Simulation summary

crystal; case; method; remark; distance from the Hf centre to the nearest ligand O atom [Å]; maximum Hf–O distance (central atom to ligand) [Å]; smallest oxygen–hafnium–oxygen angle [°]; θ_max(O–Hf–O) [°]
gaseous Hf(OMe)3(OSiMe3)⁻; doublet, anion of: trimethoxo(trimethylsiloxo)hafnium; ωB97X-D3(BJ); the ion is at best metastable; 1.992; 2.046; 88; 171